{"compound": "Ca2In3GaTe8", "space_group": "Pm", "system": "(010) plane strained biaxially by +3.6%", "method": "HSE06", "length of lattice vector a [Å]": 6.981, "b-axis lattice constant [Å]": 11.40, "lattice parameter c [Å]": 7.063, "calculated density [g/cm³]": 5.020, "⟨d_NN⟩ [Å]": 2.839, "minimum first-shell coordination distance d_min of Ca [Å]": 3.336}
{"compound": "ordered KTe0.5S1.5", "space_group": "Cc", "method": "PBEsol", "length of lattice vector a [Å]": 7.487, "b-axis lattice constant [Å]": 13.08, "lattice parameter c [Å]": 7.715, "calculated density [g/cm³]": 2.780, "⟨d_NN⟩ [Å]": 2.630, "lattice angle β of the conventional cell [degrees]": 107.2}
{"compound": "TiTe4", "space_group": "P4/mcc", "method": "r2SCAN", "length of lattice vector a [Å]": 6.524, "lattice parameter c [Å]": 7.111, "calculated density [g/cm³]": 6.125, "⟨d_NN⟩ [Å]": 2.895}
{"compound": "VCoGe", "space_group": "P6_3/mmc", "system": "(0001) plane strained biaxially by -0.8%", "method": "r2SCAN", "length of lattice vector a [Å]": 4.053, "lattice parameter c [Å]": 5.115, "calculated density [g/cm³]": 8.329, "⟨d_NN⟩ [Å]": 2.413, "minimum first-shell coordination distance d_min of Ge [Å]": 2.340, "largest Ge–ligand distance in the first coordination shell [Å]": 2.667}
{"compound": "HfTiSi2O8", "space_group": "C222", "system": "uniaxially strained by -2.25% along [010]", "method": "r2SCAN", "length of lattice vector a [Å]": 5.203, "b-axis lattice constant [Å]": 9.324, "lattice parameter c [Å]": 5.210, "calculated density [g/cm³]": 5.394, "⟨d_NN⟩ [Å]": 1.805, "minimum first-shell coordination distance d_min of Hf [Å]": 1.996}
{"compound": "Zr3SSe5", "space_group": "P3m1", "method": "r2SCAN+D3(BJ)", "length of lattice vector a [Å]": 3.768, "lattice parameter c [Å]": 18.35, "calculated density [g/cm³]": 5.154, "⟨d_NN⟩ [Å]": 2.661, "minimum first-shell coordination distance d_min of Zr [Å]": 2.569, "largest Zr–ligand distance in the first coordination shell [Å]": 2.701}
{"compound": "SnBi4S7", "space_group": "P-3m1", "method": "r2SCAN+rVV10", "length of lattice vector a [Å]": 4.027, "lattice parameter c [Å]": 22.06, "calculated density [g/cm³]": 6.319, "⟨d_NN⟩ [Å]": 2.784, "minimum first-shell coordination distance d_min of S [Å]": 2.723, "largest S–ligand distance in the first coordination shell [Å]": 2.991}
{"compound": "RuPSe", "space_group": "P2_1/c", "system": "at 12 GPa", "method": "r2SCAN", "length of lattice vector a [Å]": 5.804, "b-axis lattice constant [Å]": 5.841, "lattice parameter c [Å]": 5.896, "calculated density [g/cm³]": 7.581, "⟨d_NN⟩ [Å]": 2.337, "minimum first-shell coordination distance d_min of Se [Å]": 2.336, "measured": "RuPSe (arsenopyrite type, P21/c) at ambient pressure: density 7.14 g/cm³ (298 K, X-ray density)"}